Computed values

Crystal, System, Theory, Remark, Result
SiH3OCH3 adsorbed on Si-terminated HfSi(210) (axes b < c < a), -, rev-vdW-DF2, -, nearest-neighbour O_ads–Hf_surf distance 2.12 Å; nearest-neighbour Si_ads–Hf_surf distance 2.78 Å; nearest-neighbour H_ads–Hf_surf distance 1.96 Å; C-H bond length of the adsorbed species 1.10 Å; C-O bond length of the adsorbed species 1.44 Å; O-Si bond length of the adsorbed species 1.81 Å
SiMe3(OH) adsorbed on bare monoclinic HfO2(-111), "adsorbed as the whole molecule, 0.76 per square nanometre", r2SCAN+rVV10, "at best metastable, as a reacted form is lower in r2SCAN+rVV10", "shortest interfacial O-Hf bond, adsorbate O to substrate Hf 2.25 Å; H-bond distance (shortest), adsorbate O-H donor, H···O acceptor 1.76 Å; largest change in d(O–H) from the free to the adsorbed molecule 0.048 Å; largest change in d(Si–O) from the free to the adsorbed molecule 0.030 Å; largest change in d(Si–C) from the free to the adsorbed molecule -0.014 Å"